{"formula": "Ga5As3Te3", "sg": "Pc, monoclinic", "xc": "derived from HSE06, and from the study of doping limits (r2SCAN, against HSE06's band edges)", "energy difference between the n-type and p-type doping limits [eV]": 0.91}
{"formula": "ZnAlAsS", "sg": "R3m, rhombohedral", "xc": "derived from HSE06, and from the study of doping limits (r2SCAN, against HSE06's band edges)", "energy difference between the n-type and p-type doping limits [eV]": 1.39}
{"formula": "CuSbS", "sg": "Pnma, orthorhombic", "xc": "derived from HSE06, and from the study of doping limits (r2SCAN+rVV10, against HSE06's band edges)", "energy difference between the n-type and p-type doping limits [eV]": 1.53}
{"formula": "Hg3TeS2", "sg": "Cc", "xc": "derived from HSE06, and from the study of doping limits (r2SCAN+rVV10, against HSE06's band edges)", "energy difference between the n-type and p-type doping limits [eV]": 0.88}
{"formula": "Li4Sc2O5", "sg": "Cmmm, orthorhombic", "xc": "derived from HSE06, and from the study of doping limits (r2SCAN, against HSE06's band edges)", "energy difference between the n-type and p-type doping limits [eV]": 3.60}
{"formula": "Ga27As26N", "sg": "P1, triclinic", "xc": "derived from HSE06, and from the study of doping limits (r2SCAN, against HSE06's band edges)", "energy difference between the n-type and p-type doping limits [eV]": 1.61}
{"formula": "Ga4SnSb2Te", "sg": "I-42m, tetragonal", "xc": "derived from HSE06, and from the study of doping limits (r2SCAN, against HSE06's band edges)", "energy difference between the n-type and p-type doping limits [eV]": 0.22}
{"formula": "ordered Mg0.4Cd0.6Se", "sg": "I-4m2, tetragonal", "xc": "derived from HSE06, and from the study of doping limits (r2SCAN+rVV10, against HSE06's band edges)", "energy difference between the n-type and p-type doping limits [eV]": 2.72}